Computed values

| Crystal | Case | Theory | Remark | Standard Gibbs energy change at 25 °C [kJ/mol] |
|---|---|---|---|---|
| aqueous conversion of [Cu(C6H5O7)(OH)(H2O)]²⁻ (distorted square pyramidal, doublet, ligand bound by 1 alcohol OH and 2 carboxyl O, protonated at coordinated alcohol O) to [Cu(C6H5O7)(OH)(H2O)2]²⁻ (square pyramidal, doublet, ligand bound by 1 alcohol OH and 1 carboxyl O, protonated at coordinated alcohol O) | balanced by liquid water; ligand, in any protonation state: citrate | LC-ωPBE-D3(BJ)/SMD//B3LYP-D4 with no outer waters | not checked against measurements | 20.6 |
| the aqueous conversion of [Co(SO4)2(H2O)4]²⁻ (octahedral, quartet, ligand bound by 2 sulfuryl O) to [Co(SO4)2(H2O)3]²⁻ (square pyramidal, quartet, ligand bound by 2 sulfuryl O) | balanced by liquid water; ligand, in any protonation state: sulfate | LC-ωPBE-D3(BJ)/SMD//B3LYP-D4 with no outer waters | not checked against measurements | 12.8 |
| aqueous conversion of [La(OH)2(H2O)5]⁺ (distorted pentagonal bipyramidal, singlet) to [La(OH)2(H2O)4]⁺ (octahedral, singlet) | water in the balanced reaction taken as liquid | LC-ωPBE-D3(BJ)/SMD//B3LYP-D4 with no outer waters | not checked against measurements | -9.2 |
| the aqueous conversion of [Cu(SO3)(H2O)3] (square pyramidal, doublet, ligand bound by 2 O) to [Cu(SO3)(H2O)2] (square planar, doublet, ligand bound by 2 O) | balanced by liquid water; ligand, in any protonation state: sulfite | r2SCAN-D4/SMD//B3LYP-D4 with no outer waters | not checked against measurements | 6.6 |
| aqueous conversion of [Y(OH)4(H2O)2]⁻ (distorted octahedral, singlet) to [Y(OH)4(H2O)]⁻ (trigonal bipyramidal, singlet) | water in the balanced reaction taken as liquid | PBE0-D3(BJ)/SMD//B3LYP-D4 with no outer waters | not checked against measurements | -10.8 |
| aqueous conversion of [Sn(OH)(H2O)3]⁺ (distorted seesaw, singlet) to [Sn(OH)(H2O)2]⁺ (trigonal pyramidal, singlet) | water in the balanced reaction taken as liquid | r2SCAN-D4/SMD//B3LYP-D4 with no outer waters | not checked against measurements | 3.2 |
| aqueous conversion of [Ce(H3SiO4)(H2O)7]³⁺ (square antiprismatic, singlet, ligand bound by 1 O, protonated at O ×3) to [Ce(H3SiO4)(H2O)6]³⁺ (capped octahedral, singlet, ligand bound by 1 O, protonated at O ×3) | balanced by liquid water; ligand, in any protonation state: silicate | r2SCAN-D4/SMD//B3LYP-D4 with no outer waters | not checked against measurements | 16.9 |
| aqueous conversion of [Zn(C4H4O6)(OH)(H2O)3]⁻ (distorted trigonal bipyramidal, singlet, ligand bound by 1 carboxyl O, protonated at alcohol O ×2) to [Zn(C4H4O6)(OH)(H2O)]⁻ (trigonal bipyramidal, singlet, ligand bound by 1 alcohol OH and 2 carboxyl O, protonated at alcohol O and coordinated alcohol O) | balanced by liquid water; ligand, in any protonation state: L-tartrate | PBE0-D3(BJ)/SMD//B3LYP-D4 with no outer waters | not checked against measurements | -18.0 |
| aqueous conversion of [Mn(C6H5O7)(H2O)4]⁻ (octahedral, sextet, ligand bound by 2 carboxyl O, protonated at alcohol O) to [Mn(C6H5O7)(H2O)2]⁻ (trigonal bipyramidal, sextet, ligand bound by 1 alcohol OH and 2 carboxyl O, protonated at coordinated alcohol O) | balanced by liquid water; ligand, in any protonation state: citrate | PBE0-D3(BJ)/SMD//B3LYP-D4 with no outer waters | not checked against measurements | -12.4 |
| aqueous conversion of [In(C2H4NO2)(H2O)4]²⁺ (octahedral, singlet, ligand bound by 1 O on N and 1 carbonyl O, protonated at amide N) to [In(C2H4NO2)(H2O)6]²⁺ (dodecahedral, singlet, ligand bound by 1 O on N and 1 carbonyl O, protonated at amide N) | balanced by liquid water; ligand, in any protonation state: acetohydroxamate | LC-ωPBE-D3(BJ)/SMD//B3LYP-D4 with no outer waters | not checked against measurements | 39.4 |
| aqueous conversion of [Hg(C2H3O2)(H2O)3]⁺ (roughly trigonal bipyramidal, singlet, ligand bound by 2 carboxyl O) to [Hg(C2H3O2)(H2O)5]⁺ (octahedral, singlet, ligand bound by 1 carboxyl O) | balanced by liquid water; ligand, in any protonation state: acetate | r2SCAN-D4/SMD//B3LYP-D4 with no outer waters | not checked against measurements | 4.3 |
| aqueous conversion of [Ca(HPO4)(H2O)7] (dodecahedral, singlet, ligand bound by 1 phosphoryl O, protonated at phosphoryl O) to [Ca(HPO4)(H2O)6] (pentagonal bipyramidal, singlet, ligand bound by 1 phosphoryl O, protonated at phosphoryl O) | balanced by liquid water; ligand, in any protonation state: phosphate | r2SCAN-D4/SMD//B3LYP-D4 with no outer waters | not checked against measurements | -2.6 |
| aqueous conversion of [Ga(C2HO4)(H2O)5]²⁺ (octahedral, singlet, ligand bound by 1 carboxyl O, protonated at carboxyl O) to [Ga(C2HO4)(H2O)4]²⁺ (octahedral, singlet, ligand bound by 2 carboxyl O, protonated at carboxyl O) | balanced by liquid water; ligand, in any protonation state: oxalate | PBE0-D3(BJ)/SMD//B3LYP-D4 with no outer waters | not checked against measurements | 1.1 |
| aqueous conversion of [Sn(C2O4)(OH)2(H2O)2] (octahedral, singlet, ligand bound by 2 carboxyl O) to [Sn(C2O4)(OH)2(H2O)3] (pentagonal bipyramidal, singlet, ligand bound by 2 carboxyl O) | balanced by liquid water; ligand, in any protonation state: oxalate | PBE0-D3(BJ)/SMD//B3LYP-D4 with no outer waters | not checked against measurements | 20.9 |
| aqueous conversion of [SnCl2(H2O)2] (seesaw, singlet) to [SnCl2(H2O)] (trigonal pyramidal, singlet) | water in the balanced reaction taken as liquid | LC-ωPBE-D3(BJ)/SMD//B3LYP-D4 with no outer waters | not checked against measurements | -5.4 |
| aqueous conversion of [Pd(SO4)(H2O)3] (square planar, singlet, ligand bound by 1 sulfuryl O) to [Pd(SO4)(H2O)2] (square planar, singlet, ligand bound by 2 sulfuryl O) | balanced by liquid water; ligand, in any protonation state: sulfate | ωB97M-V/SMD//B3LYP-D4 with 12 explicit outer waters and a learned potential's vibrations | not checked against measurements; unsure by about 10 kJ/mol | 37.0 |
| the aqueous conversion of [In(H2PO2)(H2O)5]²⁺ (octahedral, singlet, ligand bound by 1 O) to [In(H2PO2)(H2O)6]²⁺ (pentagonal bipyramidal, singlet, ligand bound by 1 O) | balanced by liquid water; ligand, in any protonation state: hypophosphite | r2SCAN-D4/SMD//B3LYP-D4 with no outer waters | not checked against measurements | 19.1 |
| aqueous conversion of [Co(HO2)(H2O)5]⁺ (octahedral, quartet, ligand bound by 1 O, protonated at O) to [Co(HO2)(H2O)4]⁺ (trigonal bipyramidal, quartet, ligand bound by 1 O, protonated at O) | balanced by liquid water; ligand, in any protonation state: peroxide | ωB97M-V/SMD//B3LYP-D4 with no outer waters | not checked against measurements | 11.8 |
| aqueous conversion of [Mn(NH2OH)2(H2O)4]²⁺ (octahedral, sextet, ligand bound by 1 O on N and 1 amine N, protonated at O on N and amine N) to [Mn(NH2OH)2(H2O)4]²⁺ (octahedral, sextet, ligand bound by 2 O on N, protonated at amine N ×2) | ligand, in any protonation state: hydroxylamine | ωB97M-V/SMD//B3LYP-D4 with 12 explicit outer waters and a learned potential's vibrations | not checked against measurements; unsure by about 10 kJ/mol | 12.0 |
| aqueous conversion of [Hg(C5H7O2)(H2O)]⁺ (linear, singlet, ligand bound by 1 C) to [Hg(C5H7O2)(H2O)3]⁺ (seesaw, singlet, ligand bound by 1 C) | balanced by liquid water; ligand, in any protonation state: acetylacetonate | LC-ωPBE-D3(BJ)/SMD//B3LYP-D4 with no outer waters | not checked against measurements | 9.1 |
| the aqueous conversion of [Cu(H2P2O7)(H2O)5] (octahedral, doublet, ligand bound by 1 phosphoryl O, protonated at phosphoryl O ×2) to [Cu(H2P2O7)(H2O)3] (square pyramidal, doublet, ligand bound by 2 phosphoryl O, protonated at phosphoryl O ×2) | balanced by liquid water; ligand, in any protonation state: pyrophosphate | r2SCAN-D4/SMD//B3LYP-D4 with no outer waters | not checked against measurements | -9.5 |
| aqueous conversion of [WO2(C2H3O2)(OH)2(H2O)]⁻ (distorted octahedral, singlet, ligand bound by 1 carboxyl O) to [WO2(C2H3O2)(OH)2]⁻ (trigonal bipyramidal, singlet, ligand bound by 1 carboxyl O) | balanced by liquid water; ligand, in any protonation state: acetate | LC-ωPBE-D3(BJ)/SMD//B3LYP-D4 with no outer waters | not checked against measurements | -2.5 |
| aqueous conversion of [Hg(C3H4N2)(H2O)5]²⁺ (distorted octahedral, singlet, ligand bound by 1 ring N, protonated at ring N) to [Hg(C3H4N2)(H2O)4]²⁺ (square pyramidal, singlet, ligand bound by 1 ring N, protonated at ring N) | balanced by liquid water; ligand, in any protonation state: pyrazole | ωB97M-V/SMD//B3LYP-D4 with no outer waters | not checked against measurements | -6.2 |
| aqueous conversion of [TiCl(OH)4]⁻ (trigonal bipyramidal, singlet) to [TiOCl(OH)2]⁻ (tetrahedral, singlet) | water in the balanced reaction taken as liquid | ωB97M-V/SMD//B3LYP-D4 with no outer waters | not checked against measurements | -1.9 |